DFT results

| Compound | Symmetry | System | Theory | Remark | Result |
|---|---|---|---|---|---|
| CaFe4Sb12 skutterudite | - | Sb-site Cd (Cd(Sb)), sublattice concentration 1/24 | r²SCAN | doubtful | average DOS within approximately ±0.4 eV of the Fermi level 0.449 states/eV per atom |
| CuPSe | No. 62 | - | DFT-LDA | - | average DOS within approximately ±0.4 eV of the Fermi level 0.213 states/eV per atom |
| Ag5Cu3 intermetallic | No. 25 | - | r²SCAN+SOC | - | average DOS within approximately ±0.4 eV of the Fermi level 0.271 states/eV per atom |
| CuAl5 intermetallic | No. 187 | neutral antisite Cu on the Al sublattice (Cu(Al)) (site 2 of 3), simulation box of 24 atoms | GGA-PBEsol | - | average DOS within approximately ±0.4 eV of the Fermi level 0.405 states/eV per atom |
| Ca4Mg intermetallic | No. 9 | neutral Mg monovacancy (V(Mg)), simulation box of 30 atoms | SOGGA | - | average DOS within approximately ±0.4 eV of the Fermi level 1.212 states/eV per atom |
| Mn3Ge (manganese germanide) | No. 194 | Ge-site In (In(Ge)), 16.7% In-doped | GGA-PBEsol | - | average DOS within approximately ±0.4 eV of the Fermi level 1.266 states/eV per atom; spin polarisation near the Fermi level 40.27 %; M_tot per cell 25.63 μB; largest atomic spin magnetic moment 1.479 μB |
| Ba2Zn4Ga3Si | P-4m2 | neutral Zn vacancy (site 3 of 3), 30-atom cell | BEEF-vdW | - | average DOS within approximately ±0.4 eV of the Fermi level 0.482 states/eV per atom |
| CaNi2Ga2 intermetallic | No. 139 | neutral Ni monovacancy (V(Ni)), simulation box of 25 atoms | r²SCAN | - | average DOS within approximately ±0.4 eV of the Fermi level 0.566 states/eV per atom |